Computed values

Crystal	System	Functional	Remark	Stable charge state at the VBM of InP [e]	Thermodynamically stable charge state at EF = E_CBM in InP [e]
near-interface P vacancy, Al₂O₃ on In-terminated (001) InP	4.9 Å into the InP from interface 2, the lower cation-terminated (001) face of InP against Al2O3, at a site bonded to 4 In	r²SCAN	one site in one model; shallow levels aren't counted	3	-1